Computed values

crystal	system	functional	remark	energy of the heaped or upright form less the flat-lying form [eV]
Au6 cluster adsorbed on clean alpha-Al2O3(0001)	no reaction with the surface	r2SCAN+rVV10	this method missed its lab check; the flat form isn't level	0.71
a 6-atom Ir cluster on Ru(0001)	unreacted with the surface	PBEsol	the same calculation in r2SCAN+rVV10 missed its lab check; a larger cell may hold a lower, longer shape	1.76